Calculated properties

r²SCAN+SOC gives trigonal AuNi2InSn4 (space group P-3m1) (biaxially strained by +1% in the (11-20) plane, cell otherwise fixed) a density of states within about 0.2 eV of the Fermi energy of 0.414 states/eV per atom. MACE-MPA-0 (machine-learned potential) gives Mn2FePb (space group P4/mmm) (remark: doubtful: it relaxed to a cell whose proportions differ from the given one's by over 8%) a bulk modulus of 81 GPa.